rSCAN run on YSc4In2N7 (Cm, no. 8), +3.6% uniaxial strain along [010] finished: computed band gap E_g = 1.23 eV
SCAN run on ordered Sn0.5Ge0.5O (P4/nmm, no. 129), -1.5% biaxial strain in the (001) plane finished: computed band gap E_g = 0.65 eV
PBE0@PBE run on ordered W0.75Mo0.25Se1.75Te0.25 (P3m1, no. 156), +2% uniaxial strain along [1-100] finished: computed band gap E_g = 1.83 eV
r2SCAN meta-GGA run on CoCuSbP (P3m1), +2% biaxial strain in the (11-20) plane finished: computed band gap E_g = 0.00 eV
WC run on WNi (R-3m, no. 166) finished: computed band gap E_g = 0.00 eV
r2SCAN meta-GGA run on BeHgS2 (R3m, no. 160) finished: computed band gap E_g = 1.20 eV
GGA-PBEsol run on anti-Th3P4-type La4Sb3 finished: computed band gap E_g = 0.00 eV [experiment: band gap = 0 eV (anti-Th3P4 type, a metal, no gap)]
GW (G0W0@PBEsol) run on 4H-SiC, -3% biaxial strain in the (0001) plane finished: computed band gap E_g = 2.81 eV [experiment: unstrained SiC (4H, P63mc): band gap = 3.23 eV (300 K)]